Calculated properties

HSE06 gives KZnSb (space group P-6m2, #187) an energy of formation of -0.47 eV per atom.
r2SCAN gives MgCd2ZnO4 (space group R3m, #160) an energy of formation of -1.65 eV per atom.
MACE-MPA-0 (machine-learned potential) gives La3Tl3Se2STe3 (space group Cm) an energy of formation of -1.34 eV per atom.
OFR2 gives In4LaCd (space group P4/mmm, #123) an energy of formation of -0.24 eV per atom.
PET-OMat-S (machine-learned potential) predicts that Ga3B4P7 (space group R3m) has an energy of formation of -0.17 eV per atom.
PBEsol gives SrCdS2O8 (space group R-3, #148) an energy of formation of -1.87 eV per atom.
Measurements on HgS (cinnabar, P3121) find a formation enthalpy of -13.9 kcal/mol, or -0.301 eV/atom (red form). r2SCAN gives wurtzite HgS an energy of formation of -0.23 eV per atom.
PBEsol gives CaPd2Sn (space group R-3m, #166) an energy of formation of -0.71 eV per atom.
MS0 predicts that ordered Sn0.3Ge0.1Si0.6 (space group R3m, #160) (remark: doubtful: it includes the strain energy of another functional's geometry) has an energy of formation of 0.19 eV per atom.
PBEsol gives Sn3Te2Se (space group P-3m1) an energy of formation of -0.34 eV per atom.
LDA gives LiYPtSi (space group F-43m) an energy of formation of -0.88 eV per atom.
LDA predicts that Ba2Cd2Au4LiZn (space group C222, #21) (remark: doubtful: it includes the strain energy of another functional's geometry) has an energy of formation of -0.49 eV per atom.
HSE06 gives ordered Hg0.75Zn0.25Te (space group Amm2, #38) an energy of formation of -0.36 eV per atom.
LDA predicts that SrCdO2 (space group Pnma, #62) (remark: doubtful: it includes the strain energy of another functional's geometry) has an energy of formation of -2.22 eV per atom.
LDA gives In4Al2P3Sb3 (space group P3m1) (remark: doubtful: it includes the strain energy of another functional's geometry) an energy of formation of -0.15 eV per atom.
PET-OMat-S (machine-learned potential) gives Ba2ZnIn (space group P4/mmm, #123) an energy of formation of -0.29 eV per atom.
vdW-DF-cx gives HfTa2VC3 (space group R3m, #160) (remark: doubtful: it includes the strain energy of another functional's geometry) an energy of formation of -0.69 eV per atom.
HSE06 gives ZrTa2N (space group P4/nmm, #129) (remark: doubtful: it includes the strain energy of another functional's geometry) an energy of formation of -0.92 eV per atom.
In experiments on K2O2 (Cmce), the formation enthalpy is -495.8 kJ/mol (298 K). SevenNet-l3i5 (machine-learned potential) gives KO (space group P63/mmc, #194) an energy of formation of -0.99 eV per atom.
HSE06 predicts that Hg2MgZn3S4Se2 (space group Pm, #6) has an energy of formation of -0.78 eV per atom.
r2SCAN predicts that KTlS5 (space group Cm) has an energy of formation of -0.47 eV per atom.
BLYP+D3 predicts that ordered Rb2S0.5Se0.5 (space group R-3m, #166) (remark: doubtful: it includes the strain energy of another functional's geometry) has an energy of formation of -1.41 eV per atom.
PBEsol+D3(BJ) predicts that In2AlGaS2Se2 (space group Pm, #6) (remark: doubtful: it includes the strain energy of another functional's geometry) has an energy of formation of -0.56 eV per atom.
PBEsol predicts that LaIrGa3 (space group I4mm) has an energy of formation of -0.67 eV per atom.
HSE06 gives BaPbTe2 (space group R3m, #160) (remark: doubtful: it includes the strain energy of another functional's geometry) an energy of formation of -1.18 eV per atom.
LDA predicts that CaMgSe2 (space group R3m, #160) has an energy of formation of -1.68 eV per atom.
r2SCAN predicts that Hf2Zr2O (space group P4/mmm, #123) has an energy of formation of -1.14 eV per atom.
HSE06 gives ordered Si0.5Ge0.5 (space group Pmma, #51) (remark: doubtful: it includes the strain energy of another functional's geometry) an energy of formation of 0.01 eV per atom.
HSE06 gives ordered ScP0.5Sb0.5 (space group P4/mmm, #123) an energy of formation of -1.29 eV per atom.
HSE06 gives Cu3BiSe4 (space group I-42m, #121) an energy of formation of -0.23 eV per atom.
PBEsol predicts that CsRbAgSb (space group Ama2) has an energy of formation of -0.37 eV per atom.
HSE06 gives Hf2VSi2Ge (space group Cmmm, #65) an energy of formation of -0.36 eV per atom.